Computed values

We ran PBEsol+SOC on S substituting for Br (2-fold site) in CsBr3 [R-3m] (1 in 24) and found that its total spin moment per cell is 0.999 Bohr magnetons, its maximum local spin moment is 0.400 Bohr magnetons and its maximum absolute local orbital moment is 0.337 Bohr magnetons. When Bi_Te (next to 1 Cd and 3 Mg) in Mg3Cd3S4Te2 [#156] (1 in 8) is calculated with r2SCAN meta-GGA (remark: doubtful: the moment doesn't fit the electron count, so bands are partly filled on this k-mesh), the total spin moment per cell is 0.779 Bohr magnetons and the maximum local spin moment is 0.274 Bohr magnetons. We ran DFT-LDA on Ti_Ca in CaF2 [#225] (1 in 16) and found that its total spin moment per cell is 2 Bohr magnetons and its maximum local spin moment is 1.709 Bohr magnetons. We ran PBEsol+SOC on a neutral He interstitial in K2FeO6I [Fm-3m] (40-atom cell) (remark: not the ground state) and found that its total spin moment per cell is 19.98 Bohr magnetons, its maximum local spin moment is 3.890 Bohr magnetons and its maximum absolute local orbital moment is 0.024 Bohr magnetons. When Si_Al (14-fold site) in LaCr4Al8 [#12] (1 in 16) is calculated with DFT (PBEsol) (remark: doubtful), the total spin moment per cell is 3.515 Bohr magnetons and the maximum local spin moment is 0.907 Bohr magnetons. When V_Al⁰ in Al2S3 [#109] (40-atom cell) is calculated with r2SCAN+D3(BJ)-ATM, the total spin moment per cell is 1 Bohr magnetons and the maximum local spin moment is 0.332 Bohr magnetons. We ran r2SCAN meta-GGA on Pb_I⁰ (site 1 of 3) in Pb4AsI5 [#2] (30-atom cell) (remark: doubtful) and found that its total spin moment per cell is 1 Bohr magnetons and its maximum local spin moment is 0.407 Bohr magnetons. We ran r2SCAN+D3(BJ) on a neutral Sr vacancy (8-fold site) in Sr2As [I4/mmm] (30-atom cell) and found that its total spin moment per cell is 2 Bohr magnetons and its maximum local spin moment is 0.082 Bohr magnetons. We ran HSE06 hybrid DFT on Ge_P in wurtzite-derived Zn2PN3 (1 in 6) (remark: doubtful) and found that its total spin moment per cell is 0.250 Bohr magnetons and its maximum local spin moment is 0.028 Bohr magnetons. When Cs_i⁰ in Cs2BiCl5 [#107] (32-atom cell) is calculated with r2SCAN meta-GGA, the total spin moment per cell is 1 Bohr magnetons and the maximum local spin moment is 0.358 Bohr magnetons. We ran LAK on Mn substituting for Ge in thortveitite-type Sc2Ge2O7 [C2/m] (1 in 6) and found that its total spin moment per cell is 3 Bohr magnetons and its maximum local spin moment is 2.675 Bohr magnetons. We ran DFT (PBEsol) on V_In⁰ (site 4 of 7) in In7As3Sb4 [#8] (42-atom cell) (remark: doubtful) and found that its total spin moment per cell is 0.479 Bohr magnetons and its maximum local spin moment is 0.039 Bohr magnetons.